First-principles data

amorphous InGaZnO4, O atom (neighbours In at 2.09 Å (which has 5 O), In at 2.10 Å (5 O), In at 2.14 Å (5 O); 2.63 Å from the defect) at an O vacancy (charge +2; the missing O was bonded to 2 In and 2 Zn; nearest metals Zn at 2.2 Å, In at 2.4 Å, In at 2.4 Å, Ga at 3.0 Å and Zn at 3.5 Å), 1 eV broadening, energy scale calibrated to ZnO's measured peak by r2SCAN with a full core hole (remark: not checked against measurements; a learned potential made the glass; includes a lasting rearrangement of the glass) → peak cross-section of the O K-edge absorption (1st of 4 peaks) 0.98 Mb, peak cross-section of the O K-edge absorption (2nd of 4 peaks) 0.60 Mb, peak cross-section of the O K-edge absorption (3rd of 4 peaks) 0.61 Mb, peak cross-section of the O K-edge absorption (4th of 4 peaks) 0.49 Mb
amorphous Ga2O3, O atom (neighbours Ga at 1.86 Å (which has 5 O), Ga at 1.89 Å (4 O), Ga at 1.89 Å (4 O)), defect-free, quenched sample 3, 1 eV broadening, energy scale calibrated to ZnO's measured peak by r2SCAN with half a core hole (remark: not checked against measurements; a learned potential made the glass) → peak cross-section of the O K-edge absorption (1st of 2 peaks) 0.92 Mb, peak cross-section of the O K-edge absorption (2nd of 2 peaks) 1.83 Mb
amorphous mixed oxide of indium, gallium and zinc in the atomic proportions 1:1:2, O atom (neighbours Zn at 1.90 Å (which has 5 O), In at 2.04 Å (5 O), In at 2.09 Å (6 O)), defect-free, quenched sample 1, rearranged to a lower form, 1 eV broadening, energy scale calibrated to ZnO's measured peak by r2SCAN with half a core hole (remark: not checked against measurements; a learned potential made the glass) → peak cross-section of the O K-edge absorption (1st of 4 peaks) 0.84 Mb, peak cross-section of the O K-edge absorption (2nd of 4 peaks) 0.80 Mb, peak cross-section of the O K-edge absorption (3rd of 4 peaks) 0.78 Mb, peak cross-section of the O K-edge absorption (4th of 4 peaks) 0.54 Mb
amorphous In-Zn-O with In:Zn = 1:3, O atom (neighbours Zn at 1.97 Å (which has 4 O), Zn at 2.00 Å (4 O), Zn at 2.05 Å (4 O), Zn at 2.16 Å (4 O); 1.97 Å from the defect) at an O vacancy (charge +2; the missing O was bonded to 2 In and 2 Zn; nearest metals Zn at 1.8 Å, Zn at 2.4 Å, In at 2.6 Å, Zn at 2.6 Å and In at 2.7 Å), 1 eV broadening, energy scale calibrated to ZnO's measured peak by r2SCAN with half a core hole (remark: not checked against measurements; a learned potential made the glass) → peak cross-section of the O K-edge absorption (1st of 4 peaks) 1.11 Mb, peak cross-section of the O K-edge absorption (2nd of 4 peaks) 1.01 Mb, peak cross-section of the O K-edge absorption (3rd of 4 peaks) 0.62 Mb, peak cross-section of the O K-edge absorption (4th of 4 peaks) 0.56 Mb
amorphous mixed oxide of indium, gallium and zinc in the atomic proportions 3:1:1, O atom (neighbours Ga at 1.80 Å (which has 4 O), In at 2.06 Å (4 O), Zn at 2.06 Å (5 O); 3.22 Å from the defect) at an O vacancy (charge 0; the missing O was bonded to 3 In and 1 Ga; nearest metals Ga at 1.6 Å, In at 1.8 Å, In at 2.4 Å, In at 2.7 Å and In at 3.4 Å), 1 eV broadening, energy scale calibrated to ZnO's measured peak by r2SCAN with half a core hole (remark: not checked against measurements; a learned potential made the glass) → peak cross-section of the O K-edge absorption (1st of 3 peaks) 1.04 Mb, peak cross-section of the O K-edge absorption (2nd of 3 peaks) 0.74 Mb, peak cross-section of the O K-edge absorption (3rd of 3 peaks) 0.70 Mb
amorphous mixed oxide of indium, gallium and zinc in the atomic proportions 10:1:1, O atom (of a hydroxyl; neighbours In at 2.23 Å (which has 6 O), In at 2.35 Å (6 O), In at 2.41 Å (6 O); H at 0.971 Å; 0.97 Å from the defect) at interstitial H (charge +1; as a hydroxyl; nearest metals In at 2.5 Å, In at 2.6 Å, In at 2.6 Å, In at 2.9 Å and In at 3.1 Å), 1 eV broadening, energy scale calibrated to ZnO's measured peak by r2SCAN with a full core hole (remark: not checked against measurements; a learned potential made the glass) → peak cross-section of the O K-edge absorption (1st of 2 peaks) 1.55 Mb, peak cross-section of the O K-edge absorption (2nd of 2 peaks) 0.93 Mb
amorphous mixed oxide of indium, gallium and zinc in the atomic proportions 4:2:3, O atom (neighbours Zn at 1.98 Å (which has 4 O), Zn at 2.03 Å (4 O), In at 2.15 Å (5 O), In at 2.28 Å (4 O); 2.82 Å from the defect) at an O vacancy (charge 0; the missing O was bonded to 2 In and 2 Zn; nearest metals In at 2.1 Å, Zn at 2.1 Å, Zn at 2.6 Å, In at 3.2 Å and In at 3.5 Å), 1 eV broadening, energy scale calibrated to ZnO's measured peak by LAK with a full core hole on r2SCAN geometries (remark: not checked against measurements; a learned potential made the glass; it may ionize in a larger cell; includes a lasting rearrangement of the glass) → peak cross-section of the O K-edge absorption (1st of 2 peaks) 0.95 Mb, peak cross-section of the O K-edge absorption (2nd of 2 peaks) 0.74 Mb
amorphous mixed oxide of indium, gallium and zinc in the atomic proportions 2:2:1, O atom (neighbours Ga at 1.85 Å (which has 4 O), Ga at 1.87 Å (5 O), Ga at 2.07 Å (5 O)), defect-free, quenched sample 3, 1 eV broadening, energy scale calibrated to ZnO's measured peak by LAK with a full core hole on r2SCAN geometries (remark: not checked against measurements; a learned potential made the glass) → peak cross-section of the O K-edge absorption (1st of 4 peaks) 1.31 Mb, peak cross-section of the O K-edge absorption (2nd of 4 peaks) 0.66 Mb, peak cross-section of the O K-edge absorption (3rd of 4 peaks) 0.59 Mb, peak cross-section of the O K-edge absorption (4th of 4 peaks) 0.36 Mb
amorphous mixed oxide of indium, gallium and zinc in the atomic proportions 1:3:6, O atom (neighbours Ga at 1.92 Å (which has 4 O), Zn at 1.99 Å (4 O), Zn at 2.01 Å (4 O), Zn at 2.07 Å (4 O); 2.55 Å from the defect) at an O vacancy (charge +2; the missing O was bonded to 4 Zn; nearest metals Zn at 2.2 Å, Zn at 2.3 Å, Zn at 2.5 Å, Zn at 2.6 Å and Zn at 2.7 Å), 1 eV broadening, energy scale calibrated to ZnO's measured peak by r2SCAN with half a core hole (remark: not checked against measurements; a learned potential made the glass) → peak cross-section of the O K-edge absorption (1st of 3 peaks) 1.30 Mb, peak cross-section of the O K-edge absorption (2nd of 3 peaks) 1.02 Mb, peak cross-section of the O K-edge absorption (3rd of 3 peaks) 0.59 Mb
amorphous mixed oxide of indium, gallium and zinc in the atomic proportions 4:1:1, O atom (neighbours Ga at 1.80 Å (which has 4 O), Zn at 1.97 Å (4 O), In at 2.13 Å (6 O)), defect-free, quenched sample 1, 1 eV broadening, energy scale calibrated to ZnO's measured peak by r2SCAN with half a core hole (remark: not checked against measurements; a learned potential made the glass) → peak cross-section of the O K-edge absorption (1st of 2 peaks) 1.18 Mb, peak cross-section of the O K-edge absorption (2nd of 2 peaks) 1.14 Mb
amorphous mixed oxide of indium, gallium and zinc in the atomic proportions 2:1:2, O atom (neighbours Ga at 1.85 Å (which has 4 O), Ga at 1.93 Å (5 O), In at 2.23 Å (5 O); 2.57 Å from the defect) at an O vacancy (charge 0; the missing O was bonded to 1 In, 1 Ga and 1 Zn; nearest metals Zn at 1.7 Å, In at 1.8 Å, Ga at 2.4 Å, Zn at 2.9 Å and In at 3.2 Å), 1 eV broadening, energy scale calibrated to ZnO's measured peak by r2SCAN with half a core hole (remark: not checked against measurements; a learned potential made the glass) → peak cross-section of the O K-edge absorption (1st of 4 peaks) 1.22 Mb, peak cross-section of the O K-edge absorption (2nd of 4 peaks) 0.95 Mb, peak cross-section of the O K-edge absorption (3rd of 4 peaks) 0.67 Mb, peak cross-section of the O K-edge absorption (4th of 4 peaks) 0.62 Mb
In2O3 in the amorphous state, O atom (neighbours In at 2.11 Å (which has 5 O), In at 2.11 Å (5 O), In at 2.15 Å (5 O), In at 2.30 Å (5 O)), defect-free, quenched sample 3, 1 eV broadening, energy scale calibrated to ZnO's measured peak by r2SCAN with a full core hole (remark: not checked against measurements; a learned potential made the glass) → peak cross-section of the O K-edge absorption (1st of 3 peaks) 1.33 Mb, peak cross-section of the O K-edge absorption (2nd of 3 peaks) 0.49 Mb, peak cross-section of the O K-edge absorption (3rd of 3 peaks) 0.43 Mb
amorphous mixed oxide of indium, gallium and zinc in the atomic proportions 5:1:6, O atom (neighbours Ga at 1.86 Å (which has 4 O), Zn at 1.99 Å (4 O), Zn at 1.99 Å (4 O), In at 2.24 Å (6 O)), defect-free, quenched sample 3, 1 eV broadening, energy scale calibrated to ZnO's measured peak by LAK with a full core hole on r2SCAN geometries (remark: not checked against measurements; a learned potential made the glass) → peak cross-section of the O K-edge absorption (1st of 3 peaks) 0.92 Mb, peak cross-section of the O K-edge absorption (2nd of 3 peaks) 0.87 Mb, peak cross-section of the O K-edge absorption (3rd of 3 peaks) 0.41 Mb
amorphous mixed oxide of indium, gallium and zinc in the atomic proportions 3:1:2, O atom (neighbours Zn at 1.83 Å (which has 3 O), In at 2.09 Å (5 O), In at 2.11 Å (6 O); 2.98 Å from the defect) at an O vacancy (charge +2; the missing O was bonded to 2 In and 2 Zn; nearest metals Zn at 1.9 Å, In at 2.2 Å, In at 2.3 Å, Zn at 2.5 Å and In at 3.6 Å), 1 eV broadening, energy scale calibrated to ZnO's measured peak by r2SCAN with a full core hole (remark: not checked against measurements; a learned potential made the glass) → peak cross-section of the O K-edge absorption (1st of 5 peaks) 1.17 Mb, peak cross-section of the O K-edge absorption (2nd of 5 peaks) 0.52 Mb, peak cross-section of the O K-edge absorption (3rd of 5 peaks) 0.55 Mb, peak cross-section of the O K-edge absorption (4th of 5 peaks) 0.46 Mb, peak cross-section of the O K-edge absorption (5th of 5 peaks) 0.45 Mb